First-principles data

When the (0001) face of hcp potassium metal (P6$_3$/mmc, No. 194) (slab thickness = 7.8 Å) is calculated with PBE+D3(BJ), the density of electronic states g(E) within roughly 0.2 eV on either side of the Fermi level is 0.766 states/eV per atom. When the (010) face of ordered NiGe$_{0.5}$Si$_{0.5}$ (Pmc2$_1$, No. 26) (slab thickness = 11.3 Å) is calculated with PBEsol, the density of electronic states g(E) within roughly 0.2 eV on either side of the Fermi level is 0.516 states/eV per atom. When the (110) face of CsCl-type rhodium aluminide (slab thickness = 12.7 Å) is calculated with PBEsol, the density of electronic states g(E) within roughly 0.2 eV on either side of the Fermi level is 0.329 states/eV per atom. We ran r²SCAN on the (11-20) face of AuYGe (P6$_3$mc, No. 186) (slab thickness = 6.7 Å) and found that its density of electronic states g(E) within roughly 0.2 eV on either side of the Fermi level is 0.508 states/eV per atom. When the (11-20) face of titanium aluminide (TiAl) (P-6m2, No. 187) (slab thickness = 8.5 Å) is calculated with LDA, the density of electronic states g(E) within roughly 0.2 eV on either side of the Fermi level is 0.920 states/eV per atom. We ran PBE on the (110) face of ZnRuB$_4$ (Pmm2, No. 25) (slab thickness = 9.8 Å) and found that its density of electronic states g(E) within roughly 0.2 eV on either side of the Fermi level is 0.253 states/eV per atom. We ran r²SCAN on the (001) face of fcc platinum (slab thickness = 3.9 Å) and found that its density of electronic states g(E) within roughly 0.2 eV on either side of the Fermi level is 1.807 states/eV per atom. We ran PBE on NiCoSi$_4$ (R-3m, No. 166) and found that its density of electronic states g(E) within roughly 0.2 eV on either side of the Fermi level is 0.194 states/eV per atom.